DFT results

With r2SCAN+rVV10 with HSE06 band edges, we obtain for the GaS monolayer/Re(0001) interface (remark: this method failed a lab check: a barrier's change between two contacts, against spectra) a Schottky barrier Φ<sub>n</sub> of 0.755 eV and a Schottky barrier Φ<sub>p</sub> of 2.52 eV.
With r2SCAN+rVV10 with HSE06 band edges, we obtain for kesterite-type Cu<sub>2</sub>ZnGeTe<sub>4</sub>(001) covered by body-centered cubic Na(100) (remark: this method failed a lab check: a barrier's change between two metals on one substrate) a Schottky barrier Φ<sub>n</sub> of -0.0930 eV and a Schottky barrier Φ<sub>p</sub> of 0.482 eV.
With r2SCAN+rVV10 with HSE06 band edges, we obtain for monolayer GaSe on Al(111) (remark: this method failed a lab check: a barrier's change between two contacts, against spectra) a Schottky barrier Φ<sub>n</sub> of 0.755 eV and a Schottky barrier Φ<sub>p</sub> of 2.23 eV.
With r2SCAN with HSE06 band edges, we obtain for LaSi<sub>2</sub> on an InAlP<sub>2</sub>(110) substrate (remark: this method failed a lab check: a barrier's change between two contacts on one III–V crystal; this method failed a lab check: a barrier's change between two nitrides or other such compounds on Si or Ge) a Schottky barrier Φ<sub>n</sub> of 1.19 eV and a Schottky barrier Φ<sub>p</sub> of 1.05 eV.